First-principles data

ZnInAlSnN4 in #4 by r2SCAN+rVV10 => magnetization M 0.00 μ_B/atom
Nb2InB in #63 by r²SCAN => magnetization M 0.00 μ_B/atom
MgPd2Sn in #225 by r²SCAN => magnetization M 0.00 μ_B/atom
In3BO6 in #62 by HSE => magnetization M 0.00 μ_B/atom
Fe2RuRh3Sn2 in #224 by r²SCAN => magnetization M 1.04 μ_B/atom
Pb2PtHfSn2O12 in #13 by r2SCAN+rVV10 => magnetization M 0.00 μ_B/atom
Hf2BiH in #129 by r2SCAN+rVV10 => magnetization M 0.00 μ_B/atom
Sr10Ce2Cu3O6N6 in #71 by r²SCAN (remark: the magnetic order is undecided) => magnetization M 0.04 μ_B/atom